First-principles data

Task: estimate the rev-vdW-DF2 result for an adsorbed rhodium cluster of 4 atoms on graphene (putative global minimum, unreacted with the surface) (remark: the same calculation in r2SCAN+rVV10 missed its lab check).
Answer: energy gain per atom on clustering of isolated adatoms (positive if clustering is favourable) 1.39 eV, detachment energy of one atom to an isolated adatom 2.46 eV, per-atom energy with the bulk metal as zero 2.83 eV, cluster binding energy per atom with respect to atoms in vacuum (> 0 if bound) 3.28 eV and fragmentation energy into adsorbed clusters of 2 and 2 atoms 3.03 eV

Q: What does rev-vdW-DF2 give for adsorbed SiH3CH3 on Si/Ti-terminated Ti5Si3(0001) (remark: the program warned about an electronic state)?
A: The ΔZPE of adsorption is 0 eV, the work-function difference between the surface with and without the adsorbate, one adsorbate per 1.44 nm² is -0.02 eV and the harmonic ν_max of the adsorbate is 3024 cm⁻¹.

Task: estimate the rev-vdW-DF2 with HSE06 band edges result for an As_i center in ordered Ge0.25Si0.75 (#115) (atomically ordered alloy, each species in equilibrium with its pure elemental phase) (remark: a lower state may be missing; not checked against measurements).
Answer: midgap formation energy 3.54 eV and most stable charge state with the Fermi level at midgap 1 e

Q: What does r2SCAN give for a nearest-neighbor O_N–V_Si pair in β-silicon nitride (q = -3, point group Cs) (remark: further local modes may be missing)?
A: The mean separation of the defect's oxygen atom from 2 neighbouring silicon atoms is 1.625 Å and the net integrated spin magnetization is 0 μB.